We ran hybrid DFT (HSE06) on C on O's site near the interface of amorphous SiO2 on amorphous InGaZnO4 (2.5 Å into the amorphous InGaZnO4 from interface 2) (remark: one site in one model; a metastable level; the glass itself may hold the carrier; includes a wider rearrangement of the stack; its depth differs with its charge; this method missed its lab check) and found that its E$_t$ − E$_v$ (+1/0), a-InGaZnO$_4$ is 2.20 eV and its E$_t$ − E$_v$ (-1/-2), a-InGaZnO$_4$ is 1.72 eV.

We ran DFT (r2SCAN) on Al_Ga point defect close to the interface of amorphous Al$_2$O$_3$ on amorphous InGaZnO$_4$ (at a depth of 1.1 Å in amorphous InGaZnO$_4$ from interface 1, 4-fold coordinated by O) (remark: one site in one model; the glass itself may hold the carrier; the same calculation in HSE06 missed its lab check) and found that its E$_t$ − E$_v$ (+1/0), a-InGaZnO$_4$ is 0.17 eV.